Calculated properties

Crystal	Symmetry	Theory	R(450 nm) [%]	R(550 nm) [%]	R(633 nm) [%]	R(650 nm) [%]
Sc₃PdZn₂	P3̄m1, trigonal	r²SCAN	36	43	47	48